First-principles data

PBEsol run on CMg2O3Ti2 [R-3m] finished: magnetic moment per atom = 0.00 Bohr magnetons per atom